Computed values

r2SCAN + T-matrix and Boltzmann transport predicts that an Al interstitial defect in 4H-silicon carbide (4H polytype, charge +1, no free-carrier scattering, averaged over directions) (remark: this method missed its lab check on dopants that give free carriers; the defect's scattering is probably a little low) has a defect concentration for a 10% reduction in lattice thermal conductivity at room temperature of 5.1e+18 per cm³ and a defect concentration for a 50% reduction in lattice thermal conductivity at room temperature of 8.8e+19 per cm³.